Calculated properties

When Co-1212 (Sr₂YCu₂CoO₇) is calculated with DFT-HSE06, the maximum absolute site-projected moment within Co spheres is 2.84 μ_B, the maximum absolute site-projected moment within Cu spheres is 0.68 μ_B and the maximum absolute site-projected moment within O spheres is 0.23 μ_B.
When Sr₆FeRu₂O₁₂ in C2/m is calculated with r2SCAN+U, the ⟨q_Bader⟩(Sr) is 1.60 e, the ⟨q_Bader⟩(Fe) is 1.89 e, the ⟨q_Bader⟩(Ru) is 1.96 e and the ⟨q_Bader⟩(O) is -1.28 e.
When Hf2NbB6 in P6/mmm is calculated with DFT-r2SCAN, the imaginary part of the interband dielectric function at 3 eV is 14 and the imaginary part of the interband dielectric function at 5 eV is 10.
When Pt₉Al₂Sb in P4/mmm is calculated with DFT-r2SCAN, the Re εr at 633 nm wavelength is 13 and the imaginary part of the dielectric constant at a wavelength of 633 nm is 41.
We ran DFT-HSE06 on Li2CeYTe4 in P2/m and found that its theoretical VBM–CBM gap is 1.60 eV.
When Pd₅Cu₂In in I4/mmm is calculated with DFT-r2SCAN, the Pd 4d electron count per atom (filled states) is 9.4, the normalized first moment of the occupied Pd 4d projected density of states about EF is -2.62 eV, the Cu 3d electron count per atom (filled states) is 9.8, the normalized first moment of the occupied Cu 3d projected density of states about EF is -2.17 eV, the In 5s electron count per atom (filled states) is 1.1 and the normalized first moment of the occupied In 5s projected density of states about EF is -6.37 eV.
We ran r2SCAN with spin–orbit coupling on GaAsSeS₃ in P1 and found that its valence-band spin splitting is 4 meV, its k-linear spin-splitting coefficient of the valence band is 0.08 eV Å, its conduction-band spin splitting is 0.00 meV and its k-linear conduction-band spin-splitting coefficient is 0.08 eV Å.
When NaLiPaCl6 in P-31c is calculated with r2SCAN+rVV10, the energy above the ground-state hull is 0.0 meV/atom, the energy of cohesion is 4.17 eV atom⁻¹, the density ρ is 3.41 g/cm^3 and the formation energy with SOC is -2.225 eV atom⁻¹.
We ran DFT-r2SCAN on CaCu6Au6 in Immm and found that its Cu 3d electron count per atom (filled states) is 9.8, its normalized first moment of the occupied Cu 3d projected density of states about EF is -2.69 eV, its Au 5d electron count per atom (filled states) is 9.8 and its normalized first moment of the occupied Au 5d projected density of states about EF is -4.63 eV.
When Zr2Co2Sn in Cmmm is calculated with DFT-r2SCAN, the elastic shear modulus is 60.9 GPa, the Young's modulus E is 157 GPa, the Poisson coefficient is 0.29, the density ρ is 7.87 g/cm^3, the incompressibility K is 121 GPa and the AU is 0.34.
We ran DFT-r2SCAN on Ca₂GeTe₃ in Immm and found that its r2SCAN band gap before spin-orbit correction is 1.30 eV.
When CeBi₃S₆ in P2₁/m is calculated with r2SCAN+rVV10, the average electron effective mass is 1.00 m_0.
We ran DFT-r2SCAN on Sc5As4Te in Immm and found that its width of the hyperbolic region is 0.00 eV and its interband ε2 averaged over 800–2500 nm is 6.6.
We ran r2SCAN+rVV10 on HgP₁₅ in P1̄ and found that its first-neighbor distance r(P–P) is 2.18 Å and its dNN(Hg–P) is 2.66 Å.
We ran r2SCAN+U on Ni₂FeSbO₆ in R3 and found that its K0 is 199 GPa.
When YNiSb in P63mc is calculated with DFT-HSE06, the theoretical band gap including spin-orbit coupling is 0.00 eV.